binary-encounter-Bethe (BEB) theory on G0W0 levels//ωB97X-D3(BJ) gives gaseous TeMe(NHtBu) (name: (tert-butylamido)(methyl)tellurium) (remark: not checked against measurements) a total ionization cross section at an incident electron energy of 8 eV of 0.120 Å², a total ionization cross section at an incident electron energy of 10 eV of 1.09 Å², a total ionization cross section at an incident electron energy of 12 eV of 2.24 Å², a total ionization cross section at an incident electron energy of 15 eV of 4.89 Å², a total ionization cross section at an incident electron energy of 20 eV of 10.2 Å² and a total ionization cross section at an incident electron energy of 30 eV of 17.5 Å².
r2SCAN molecular dynamics gives one impact of a neutral 25 eV Ar atom on α-cristobalite SiO<sub>2</sub>(101) bearing 4.9 single silanols per nm² plus 2.5 added HCl per nm² (incident along the normal, on a line that passes 1.64 Å from O 0.3 Å below the top and 1.97 Å from H at the top, slab at 0 K, depths below the host's highest atom, negative above it) (remark: the total energy wasn't well conserved; one trajectory, not a mean) a kinetic energy of the impinging particle at a simulation time of 427.7 fs of 0.66 eV.
transition-state theory on RPBE with r2SCAN+rVV10's prefactor predicts that a single V adatom on Ir(100) (remark: the same calculation in r2SCAN+rVV10 missed its lab check on barriers; the prefactor is assumed, and may be tenfold off) has a k<sub>ex</sub> per path, adatom ↔ surface atom (T = 25 °C) of 4.9e-06 s⁻¹, a k<sub>ex</sub> per path, adatom ↔ surface atom (T = 100 °C) of 0.021 s⁻¹, a k<sub>ex</sub> per path, adatom ↔ surface atom (T = 250 °C) of 290 s⁻¹ and a k<sub>ex</sub> per path, adatom ↔ surface atom (T = 400 °C) of 56000 s⁻¹.
HSE06 gives the Ca-Mn pair (Ca<sub>Ga</sub>–Mn<sub>Ga</sub>) in GaN (charge -1, spin 2, about Cs symmetry, nucleus: Mn with 4 N at 1.87 to 2.04 Å, part of the defect and with the most spin) (remark: not checked against measurements) a ⁵⁵Mn NQCC (eQV_zz/h) of 48.8 MHz and a nuclear quadrupole coupling asymmetry η of 0.79.
r2SCAN predicts that an O atom (bonded to 4 Hf at 2.04 to 2.56 Å; 3.2 Å from the defect's centre; 4.5 Å into the amorphous HfO2 from the electrode's outer plane) at F on O's site (1.8 Å into the amorphous HfO2 from the electrode's outer plane) in a stack of amorphous HfO2 between Ti3AlC(001) electrodes (remark: one small model of the interface; the stack's own moments are left out) has an O Bader charge (ground state) of -1.34 e and an occupancy gain of the atom carrying the core hole (states within about ±1 eV of E<sub>F</sub>) of 0.00.
r2SCAN on HSE06 geometries predicts that Ca on Al's site next to Cl on O's site in α-Al2O3 in R-3c (charge +2, spin 1, about C1 symmetry, nucleus: O with 3 Al at 1.85 to 1.93 Å, 1 Ca at 2.09 Å and 1 O at 2.11 Å, 2.11 Å from the atom with the most spin) (remark: in a test radical the isotropic part was over 25% off the all-electron value) has a Fermi contact hyperfine coupling a<sub>iso</sub> of ¹⁷O of -43.8 MHz and an anisotropic ¹⁷O hyperfine coupling constant b (A∥ = a + 2b) of -29.5 MHz.
HSE06-D3(BJ)//r2SCAN+rVV10 gives the reaction Cd* + 2 F* + 2 pyridine(g) → Cd vacancy + CdF2(py)2(g) (py = pyridine) at a top Cd atom (originally bonded to 7 F) on CdF<sub>2</sub>(111) slab (in-plane supercell area: 1.50 nm2) (remark: not checked against measurements) an overall reaction energy per removed atom of 2.43 eV.
HSE06 predicts that Cl on O's site in amorphous Ga-Zn oxide (Ga:Zn = 1:5) (at an O site originally bonded to Zn at 1.82 Å, Zn at 2.05 Å, Zn at 2.12 Å, Zn at 2.18 Å) (remark: a learned potential made the glass; not checked against measurements; one site in one model; includes a lasting rearrangement of the glass) has an O-vacancy filling reaction energy vs. ½Cl<sub>2</sub> (q<sub>empty</sub> = 0, q<sub>filled</sub> = +1, E<sub>F</sub> at CBM, favorable below zero) of -2.76 eV and an O-vacancy filling reaction energy vs. ½Cl<sub>2</sub> (q<sub>empty</sub> = +2, q<sub>filled</sub> = +1, E<sub>F</sub> at CBM, favorable below zero) of -3.27 eV.